BaTlPO₄ (space group Pnma) by HSEsol → calculated smallest valence-to-conduction band separation at the same k-point 5.48 eV, calculated fundamental gap including spin–orbit effects 4.95 eV, crystallographic density Dx 6.59 g cm⁻³, formation energy with respect to competing phases 12 meV per atom
Ru₂HfPa (space group Fm-3m) by r²SCAN → crystallographic density Dx 13.72 g cm⁻³, cohesive energy 6.78 eV per atom, D(EF) 1.195 per eV per atom